monoclinic Rb2SnPbAsBi (Cm) was studied in DFT-PBEsol, where its volume equals 37.1 Å³/atom.

monoclinic CdHgZn2Te4 (Pm) (+1.2% biaxial strain in the (001) plane) was studied in hybrid DFT (HSE06), where its mean electron mass equals 0.08 m_e.

Within hybrid DFT (HSE06), monoclinic PdGa2F8 (C2/m) (at 4 GPa) is found to have a calculated band gap of 2.78 eV.

Within MACE-MPA-0 (machine-learned potential), orthorhombic Mo4Ag3 (Fmmm) is found to have a shear modulus (Hill average) of 46.75 GPa, a Young's modulus (Hill average) of 128.7 GPa, a Poisson's ratio (Hill average) of 0.377, a longitudinal speed of sound in a polycrystal of 4.824 km/s, a transverse speed of sound in a polycrystal of 2.146 km/s and an elastic Debye temperature of 283.0 K.